Computed values

DFT (LDA) gives the (100) face of FePd₃Cu intermetallic (space group Cmcm) (thickness t = 3.9 Å) (remark: doubtful) a spin polarisation near the Fermi level of -59.89 %.